Computed values

According to r2SCAN shifted to the HSE06 gap, K3Cu2PdF9 in P4/mmm has a direct absorption onset at α = 1 μm⁻¹ of 3.32 eV, a calculated E_onset − E_g of 0.11 eV, a direct absorption onset at α = 10 μm⁻¹ of 4.23 eV, an absorption coefficient at 589 nm from direct transitions of 0.00 per μm and an ideal solar cell efficiency for a 0.5 μm thick absorber with direct absorption only of 1.8 %.
According to r2SCAN meta-GGA, Pd8GaTe2 in C2/m has an Im ε_inter at ħω = 0.5 eV of 81, an Im ε_inter at ħω = 0.75 eV of 46, an Im ε_inter at ħω = 1 eV of 34, an Im ε_inter at ħω = 1.25 eV of 27, an Im ε_inter at ħω = 1.5 eV of 21 and an Im ε_inter at ħω = 2 eV of 17.
According to r2SCAN meta-GGA, Sr2NbO3N in Cmcm has a pressure derivative of the band gap of -3.4 meV/GPa, a calculated change in band gap per unit volumetric strain of 0.45 eV, a calculated slope of the minimum direct gap vs. ln(V/V_0) of 0.47 eV and a bulk modulus (K) of 133 GPa.
According to r2SCAN meta-GGA, LaCoGa2 in Cmcm has a compression modulus of 80 GPa.
According to r2SCAN meta-GGA, ScAuGe in P-62m has a bandgap calculated with spin–orbit coupling (SOC) of 0.00 eV.
According to r2SCAN meta-GGA, Nb6MoSn in Pm-3 has a ħω_p (intraband, unscreened) of 3.17 eV, an energy of the lowest plasmon mode of 20.29 eV, a localized surface plasmon resonance quality factor −ε_1/ε_2 at 633 nm of 0.24, a solar energy absorption of an opaque layer of 33 %, a T_vis of a 10 nm film of 15 % and an average interband ε₂ between 800 and 2500 nm of 73.
According to r2SCAN meta-GGA, Hf4CoAg in P4/mmm has a relative change in magnetic moment per unit volumetric strain, (dM/M)/(dV/V) of 1.66 and a bulk modulus (K) of 124 GPa.
According to r2SCAN meta-GGA, NbV2Rh3 in P4/mmm has a main component V_zz of the EFG tensor at Nb of -3.86 ×10²¹ V/m², a (V_xx − V_yy)/V_zz at the Nb site of 0.00, a magnitude of C_Q(Nb) of 29.9 MHz, a maximum niobium nuclear quadrupole resonance (NQR) frequency of 4.98 MHz, a main component V_zz of the EFG tensor at V of 1.04 ×10²¹ V/m² and a (V_xx − V_yy)/V_zz at the V site of 0.00.
According to r2SCAN meta-GGA, EuCuSF in P4/nmm has a mean Eu Bader volume of 17.8 Å³, a mean Cu Bader volume of 12.3 Å³, a mean S Bader volume of 22.6 Å³ and a mean F Bader volume of 12.7 Å³.
At the r2SCAN+rVV10 level, Sr4Rh2CuZn in P-6m2 shows a ħω_p (intraband, unscreened) of 2.93 eV, a minimum principal-axis bare plasma energy ħω_p,min of 2.72 eV, an energy of the lowest plasmon mode of 5.92 eV, a localized surface plasmon resonance quality factor −ε_1/ε_2 at 633 nm of 0.06, a solar energy absorption of an opaque layer of 46 % and a T_vis of a 10 nm film of 37 %.
Measurements on Ge2S3Br2 (P-1) find a density of 3.36 g/cm³ (triclinic, calculated from X-ray cell). According to r2SCAN+rVV10, Ge2S3Br2 in P-1 has a hull distance of 0.0 meV per atom, a cohesive energy of 3.40 eV/atom and a ρ of 3.45 g/cm3.
At the r2SCAN+U level, NaLaCoWO6 in P21 shows a modulus of the Co atomic spin moment with SO coupling of 2.60 Bohr magnetons.